DFT results

Sc3GeS2 (P-3m1) (spin-orbit: if heavy) was studied in r2SCAN, where its minimum over directions of the phonon-limited resistivity ρ at 300 K (r2SCAN, with SOC correction if any) equals 34.25 micro-ohm cm, its resistivity along the most resistive direction divided by that along the least resistive (r²SCAN, any spin-orbit correction included) equals 1.17, its ρph(77 K) from Ziman's formula (r2SCAN, with any SOC correction) equals 4.10 micro-ohm cm, its phonon-limited TCR at 300 K (r2SCAN, including any SOC correction) equals 0.382 % per K, its τ_Drude (300 K, r2SCAN, SOC-corrected where applicable) equals 10.2 fs and its Drude plasma energy at the r2SCAN level, with any correction for the spin-orbit interaction equals 3.66 eV.
Within r2SCAN, Pt4B3 (C2/c) is found to have an avg. imaginary dielectric constant from band-to-band transitions (800–2500 nm) of 37.2, an average C_abs/V of a small sphere in water (λ = 700–1350 nm) of 4.5 μm² per μm³ and an average C_abs/V of a small sphere in water (λ = 400–700 nm) of 14.9 μm² per μm³.